Simulation summary

Compound & Space group & Case & Theory & RMS displacement of F along one axis at 298 K (r2SCAN) [Å] \\
\hline
LuOF & P21/c & element: F & r²SCAN+rVV10, harmonic & 0.107 \\
CaZn2F6 & P-31m & - & r²SCAN, harmonic & 0.115 \\
C3 F2 Nd6 & C2/m & element: F & r²SCAN, harmonic & 0.128 \\